DFT results

HSE06+D3 run on CTe2 in P42/mnm, No. 136 finished: calculated Eg^dir = 2.357 eV, harmonic average of the effective mass of holes over crystal directions = 0.658 m0
DFT-HSE06 run on NaAg3HfTe4 in P-43m, No. 215, +0.8% uniaxial strain parallel to [001] finished: calculated Eg^dir = 2.978 eV, harmonic average of the effective mass of holes over crystal directions = 0.516 m0, E_strain = 0.153 meV atom⁻¹, σ_uniaxial (tensile > 0) = 0.215 GPa
SCAN run on alpha-B2O3 in P3121, No. 152, initialized in the P31 phase finished: calculated Eg^dir = 7.549 eV
DFT-HSE06 run on AuTePSe in R3m, No. 160 finished: calculated Eg^dir = 0.293 eV
DD-RSH-CAM run on Cd2Ge3O8 in C2/m, No. 12 finished: calculated Eg^dir = 5.031 eV
HSE12s run on AgC2N3 in Pnma, +1.2% biaxial strain in the (100) plane finished: calculated Eg^dir = 5.280 eV
BEEF-vdW run on Cs2YScSe4 in P-3m1, No. 164, +1.2% equibiaxial strain in (11-20) finished: calculated Eg^dir = 1.998 eV
HSE06@PBE run on InAl3P3Sb in Pmm2, No. 25, +2% strain along [001], no Poisson relaxation finished: calculated Eg^dir = 1.548 eV
EV93 run on CaAg2SnSe4 in I-42m, No. 121 finished: calculated Eg^dir = 1.139 eV
DFT-HSE06 run on Si2Ge3 in R3m, No. 160, external pressure of 1.5 GPa finished: calculated Eg^dir = 1.554 eV
optB88-vdW run on Cs2SeI6 in Fm-3m finished: calculated Eg^dir = 1.099 eV
DFT-r2SCAN run on ZnZrF6 in R-3, No. 148 finished: calculated Eg^dir = 6.685 eV